First-principles data

crystal & system & method & remark & result \\
\hline
gas-phase dissociative ionization e⁻ + MoCl4(NMe2) → MoCl4⁺ + NMe2 + 2 e⁻ & - & ωB97M-V//ωB97X-D3(BJ) & not checked against measurements & thermochemical threshold energy at 0 K 10.61 eV \\
amorphous indium-gallium oxide (1:1 In:Ga) & Ga atom (bonded to 4 O; 2.85 Å from the defect) at interstitial H (charge +1; as a hydroxyl; nearest metals Ga at 2.3 Å, Ga at 2.3 Å, Ga at 2.5 Å, Ga at 2.9 Å and In at 3.2 Å) & r2SCAN & such values missed their lab check; a learned potential made the glass & quadrupole coupling C_Q of ⁷¹Ga -15.8 MHz; field-gradient asymmetry η 0.40 \\
Mo(NH$_{3}$)F$_{2}$* → Mo(NH$_{2}$)(HF)F* on the Mo/N-terminated β-Mo$_{2}$N(001) surface & - & r²SCAN+rVV10//rev-vdW-DF2 & the same calculation in rev-vdW-DF2 missed its lab check & activation barrier from the adsorbed reactant 1.13 eV \\
Be-doped tetragonal (P42/nmc) ZrO$_{2}$ with Be on 3.12% of cation sites and compensating vacancies on 1.56% of O sites & stress-free, one quasi-random Zr31BeO63 cell & HSE06 & not checked against measurements; the tetragonal cell is distorted, and is tetragonal only on average & theoretical band gap (counting any defect levels) 5.57 eV \\
the gas-phase reaction TiCpCl3 → TiCl3 + Cp & - & a collision-limit estimate on PBE0-D3(BJ) with Lindemann falloff & not checked against measurements & log10 of an upper bound on the rate constant in s⁻¹ (300 °C, in 100 Pa of N2) -7.9 \\
α-aluminum oxide & $\mathrm{Mn_{Al}}$, charge -1, 5 unpaired electrons, no free-carrier scattering, 1e20 defects/cm³, 300 K, relaxation-time approximation & PBEsol (partly with r²SCAN force constants) + T-matrix and Boltzmann transport & the same calculation in r2SCAN missed its lab check on dopants that give free carriers; the defect's scattering is probably a little low; leaves out scattering by the defect's spin or reorientation & phonon frequency (below which 50% of the heat is carried) 4.1 THz; phonon mean free path (below which 50% of the heat is carried) 47 nm \\
surface step W(OH)F$_{4}$* + H* → WF$_{4}$* + H$_{2}$O* on the (110) face of tungsten & - & r²SCAN+rVV10//rev-vdW-DF2 & the same calculation in rev-vdW-DF2 missed its lab check; the saddle is only one stage's, and another may be higher; DFT didn't follow the whole path & activation barrier from the separately adsorbed reactants 1.96 eV \\
am-InGaZnO$_{4}$ & O atom (bonded to 1 In, 1 Ga and 2 Zn; 3.00 Å from the defect) at an O vacancy (charge 0; the missing O was bonded to 1 In, 2 Ga and 1 Zn; nearest metals In at 1.6 Å, Zn at 2.0 Å, Ga at 2.3 Å, Ga at 2.5 Å and Ga at 2.8 Å) & HSE06 on r²SCAN geometries & such values missed their lab check; a learned potential made the glass & quadrupole coupling C_Q of ¹⁷O 2.73 MHz \\
aqueous Si(NH2)-NH at a corner of the cage Si4(NH)6, whose other corners bear H & before any attack on the bond shown by the dash & B3LYP-D4/C-PCM & - & Si-N distance (bond to the leaving group) 1.747 Å \\
unimolecular decomposition of GeH$_{2}$(CF$_{3}$)(g) to GeH(CF$_{3}$)(g) and H(g) & - & CCSD(T)//ωB97X-D3(BJ) & not checked against measurements & bond dissociation energy at 0 K 2.31 eV \\
amorphous Si3N4 with 4.3 F and 4.3 NH per nm² & etch step F2(g) → F (on a further H) + F (on a further N), with the surface's N-H parted, which frees HF (the first reaction of F2 near the Si-N back bond of (*N)3SiF), at a site with one N that starts bonded to Si at 1.74, Si at 1.77 and Si at 1.79 Å, 1.16 nm² cell & RPBE//r²SCAN+rVV10 & not checked against measurements; one patch of a glass that a learned potential made; one site of one small amorphous model; the surface is metastable, as it has a lower form & adsorption energy before reaction (negative if bound) -0.01 eV \\
gaseous InBr2I & name: dibromoiodoindium & ωB97M-V//ωB97X-D3(BJ) & not checked against measurements; probably a little low, as the bonds to iodine come out too short & vertical electron affinity 1.20 eV; anion vertical detachment energy 3.30 eV \\